Formula, Symmetry, System, Method, Remark, Isotropic hyperfine parameter a(⁶⁹Ga) [MHz], ⁶⁹Ga anisotropic hyperfine parameter b (A∥ = a + 2b) [MHz]
wurtzite gallium nitride, P6_3mc, "(Ca_Ga + As_N) complex, charge 0, spin 1/2, about C3v symmetry, nucleus: Ga with 3 N at 1.91 to 1.95 Å and 1 As at 2.28 Å, 2.28 Å from the atom with the most spin, mean of 3 alike", r2SCAN on HSE06 geometries, the isotropic part lacks core polarization; in a test radical the isotropic part was over 25% off the all-electron value, -48.7, 2.08